DFT results

Within r2SCAN+rVV10, TiGe$_2$(010) (Fddd) deposited on HfS$_2$(0001) (P$\bar{3}$m1) (remark: this method failed a lab check: work of separation) is found to have an interfacial work of separation of 0.34 J/m². Ta(110) (Im$\bar{3}$m) deposited on ZrSe$_3$(001) (P2$_1$/m) was studied in r2SCAN+rVV10 (remark: this method failed a lab check: work of separation), where its interfacial work of separation equals 3.24 J/m². Within r2SCAN+rVV10, Sb(0001) on BaO(001) (rock salt structure) (remark: this method failed its lab check) is found to have an interfacial work of separation of 0.44 J/m² and a W$_{ad}$ (capped at 2γ_metal) of 0.44 J/m². YSi$_2$(101) (I4$_1$/amd) deposited on Bi$_2$Ti$_4$O$_{11}$(100) (C2/c) was studied in r2SCAN+rVV10 (remark: this method failed a lab check: work of separation), where its interfacial work of separation equals 1.65 J/m². Ti$_2$AlN(0001) (P6$_3$/mmc) deposited on Ca$_2$ZnN$_2$(001) (I4/mmm) was studied in r2SCAN+rVV10 (remark: this method failed a lab check: work of separation), where its interfacial work of separation equals 3.08 J/m². Within r2SCAN+rVV10, I4/m Ti5Se4(110) on Cmcm BaZnOS(010) (remark: this method failed a lab check: work of separation) is found to have an interfacial work of separation of 0.53 J/m². Within r2SCAN+rVV10, CdS(110) (F$\bar{4}$3m) deposited on Sr$_3$SiO(100) (Pnma) is found to have an interfacial work of separation of 1.49 J/m², a minimum atom–atom distance between film and substrate of 2.49 Å and an interface dipole of 2.91 eV. Within r2SCAN+rVV10, NiS(02$\bar{2}$1) (R3m) deposited on CdTe(110) (F$\bar{4}$3m) (remark: this method failed a lab check: work of separation) is found to have an interfacial work of separation of 0.47 J/m².